Simulation summary

Within PBEsol+SOC, Li₃SbTe₄ (No. 121) is found to have a calculated electronic band gap of 0.53 eV.
Within r2SCAN+rVV10, SrRh₂As₂ (No. 154) (remark: doubtful: it includes the strain energy of another functional's geometry) is found to have a formation energy per atom of -0.88 eV/atom.
Within mBEEF, In3GaAl2As6 (Pmm2) (remark: doubtful: it includes the strain energy of another functional's geometry) is found to have a formation energy per atom of -0.44 eV/atom.
Zn2SiO4 (I-42m) was studied in vdW-DF, where its C13 equals 81.48 GPa, its C33 equals 101.8 GPa, its C44 equals 50.65 GPa, its Poisson's ratio (Hill) equals 0.338, its polycrystalline longitudinal sound velocity equals 5.911 km s⁻¹ and its isotropic aggregate V_S equals 2.927 km s⁻¹.
ZrSn3S8 (R-3m) was studied in r2SCAN+D3(BJ), where its lowest zone-centre optic mode frequency (negative when imaginary) equals 13.66 cm⁻¹.
Within GGA-PBEsol, In₂Te₃ (No. 109) is found to have a unit cell dimension a of 8.043 angstrom, a cell length c of 12.56 angstrom, a calculated density of 5.005 g/cm^3 and a ⟨d_NN⟩ of 2.761 angstrom. Experimentally, In2Te3 (α, sphalerite, F-43m) has a density of 5.79 g/cm³.
Within GGA-PBEsol, Sc₂Se₃ (No. 167) is found to have an effective mass of electrons of 1.01 m_e.
Al₅P₃Se₃ (No. 25) was studied in PET-MAD-S 1.6 (machine-learned potential), where its average volume per atom equals 22.5 Å³ per atom.
Within DFT-LDA, CdAl4As4S (R3m) is found to have a m_h* (harmonic average over directions) of 0.272 m_e.
Within AM05, RbMgSbCl6 (P312) is found to have an effective mass of electrons of 1.35 m_e.
ordered Hf₀.₅Zr₁.₅P (No. 107) (on the lattice of HfTi3P2) was studied in GGA-PBEsol, where its intrinsic resistivity at 300 K equals 19.3 micro-ohm cm.
YSc₄AlN₆ (No. 164) was studied in r²SCAN, where its m_h* (harmonic average over directions) equals 0.412 m_e, its Hill shear modulus equals 144.5 GPa, its Young's modulus E in the Hill approximation equals 352.1 GPa, its C11 equals 402.5 GPa and its C12 equals 123.6 GPa.
chalcopyrite MgSiP₂ (No. 122) (+2% uniaxial strain along [110], other dimensions held) was studied in r²SCAN, where its ⟨d_NN⟩ equals 2.336 angstrom, its shortest Mg–X distance (X in the first shell) equals 2.560 angstrom and its longest Mg–neighbour distance in the first coordination sphere equals 2.577 angstrom.
Pb2Bi2STe4 (R3m) was studied in rVV10, where its lowest zone-centre optic mode frequency (negative when imaginary) equals 17.80 cm⁻¹.
Within GGA-PBEsol, LiAg3I4 (I-42m) (+2% biaxial strain in the (001) plane) is found to have an average volume per atom of 33.3 Å³ per atom.
La₃YSc₄Sb₄ (No. 107) (+5.4% shear strain between [001] and [100]) was studied in GGA-PBEsol (remark: without LO-TO splitting), where its highest-frequency Γ mode without LO–TO splitting equals 240 cm⁻¹.